First-principles data

With HSE06, we obtain for the (112̄0) surface plane of TlGeSbBr₆ (space group P312) (7.1 Å film) (remark: doubtful: the cells may differ in a second way, such as a distortion that only some of them made, so their differences needn't come from the stated change) a calculated min. direct gap of 3.289 eV.